Calculated properties

[r²SCAN+rVV10] β-Si3N4(0001) with surface densities of 6.0 nm⁻² for NH2 and 6.0 nm⁻² for NH, band of the bend of NH bonded to Hf and N (mixed with the twist of NH2 bonded to Hf and N; one mode per cell) at the reacting site after the step N-HfCl3* + N2H4 → N-HfCl2(NHNH2)* + HCl (earlier: HfCl4 binds at N-H and loses Cl as HCl), 1.5 nm² cell (remark: not checked against measurements; the product may have lower forms): infrared intensity I⊥ (per cell, field perpendicular to the surface plane) = 1.6 km/mol
[PBEsol] α-cristobalite SiO2(101) slab bearing 4.9 single silanols (≡Si-OH) per square nanometer of surface, band of the C-C stretch of CH bonded to two C and Hf (the higher in wavenumber of 2 such; 2 modes per cell) at the reacting site before the step O-Hf(C5H5)(NMe2)(OH)* + H2O → O-Hf(C5H5)(OH)2* + HNMe2 (earlier: HfCp(NMe2)3 binds at O-H and loses NMe2 as HNMe2, then H2O replaces the grafted group's NMe2 with OH, releasing HNMe2), 1.6 nm² cell (remark: not checked against measurements): infrared intensity I⊥ (per cell, field perpendicular to the surface plane) = 0.0 km/mol
[r²SCAN+rVV10] bare Si(001)-2×1, band of the symmetric Si-C stretch of CH bonded to three Si (mixed with the Si-P stretch of PH2 bonded to Si; one mode per cell) at the reacting site after the step PH3(g) → PH2* + H* (at the two atoms of one dimer (bare Si and bare C)), 2.4 nm² cell (remark: not checked against measurements; the product may have lower forms; less sure, as it couples to atoms that were held): infrared intensity I⊥ (per cell, field perpendicular to the surface plane) = 5.6 km/mol
[rev-vdW-DF2] bare Rh(111), band of the antisymmetric Si-C stretch of CH3 bonded to Si (mixed with the rock of CH3 bonded to Si; 2 modes per cell) at the reacting site after the step SiMe3(NMe2) → SiMe3* + NMe2*, 1.0 nm² cell (remark: not checked against measurements; the product may have lower forms): infrared intensity I⊥ (per cell, field perpendicular to the surface plane) = 0.1 km/mol
[r²SCAN+rVV10] a-InGaZnO4 (6.9 OH/nm²), band of the Ga-O stretch of OH bonded to Ga (the higher in wavenumber of 2 such; one mode per cell) at the reacting site before the step O-H* + TiCl4 → O-TiCl3* + HCl, 1.2 nm² cell (remark: not checked against measurements; one small patch, and a learned potential made the glass): infrared intensity I⊥ (per cell, field perpendicular to the surface plane) = 23 km/mol
[r²SCAN+rVV10] uncovered (0001) face of ruthenium, band of the in-plane vibration of H bonded to three Ru (the higher in wavenumber of 2 such; one mode per cell) at the reacting site after the step NMe2* → MeN=CH2* + H* (earlier: NMe2 is adsorbed alone), 1.0 nm² cell (remark: not checked against measurements; the product may have lower forms): infrared intensity I⊥ (per cell, field perpendicular to the surface plane) = 0.5 km/mol
[rev-vdW-DF2] 2×1-reconstructed (100) face of germanium with each row consisting of identically oriented OH–Ge–Ge–H dimers, band of the antisymmetric C-H stretch of CH3 bonded to N (the highest in wavenumber of 3 such; one mode per cell) at the reacting site after the step O-H* + Hf(NEtMe)4 → O-Hf(NEtMe)3* + HNEtMe, 1.3 nm² cell (remark: not checked against measurements; the product may have lower forms): infrared intensity I⊥ (per cell, field perpendicular to the surface plane) = 0.0 km/mol
[r²SCAN+rVV10] hydroxylated (0001) surface of α-Al2O3 at a bridging OH coverage of 15.3 nm⁻², band of the antisymmetric C-H stretch of CH2 bonded to C and Zn (mixed with the antisymmetric C-H stretch of CH3 bonded to C; one mode per cell) at the reacting site after the step O-SiMe3* + ZnEt2 → O-ZnEt* + SiMe3Et (earlier: SiMe3(NMe2) binds at O-H and loses NMe2 as HNMe2), 1.4 nm² cell (remark: not checked against measurements; the product may have lower forms): infrared intensity I⊥ (per cell, field perpendicular to the surface plane) = 0.3 km/mol